When the (110) face of TiVRuSn (F-43m, cubic) (4.4-Å-thick slab) is calculated with hybrid DFT (HSE06) (remark: doubtful: it includes the strain energy of another functional's geometry), the surface energy is 2.01 J/m2. We ran DFT (LDA) on the (110) surface of MnPt2Al (P4/mmm) (8.0 Å film) (remark: not the ground state; doubtful) and found that its density of states within about 0.2 eV of the Fermi level is 0.544 states/eV per atom.